DFT results

crystal  space group  method  r2SCAN Ziman electron-phonon resistivity at 77 K, SOC-corrected where applicable [micro-ohm cm]
Sc5Te8  C2/m  the Boltzmann equation for a metal (r²SCAN, scaled by Ziman's formula, with PBEsol's spin-orbit correction)  11.29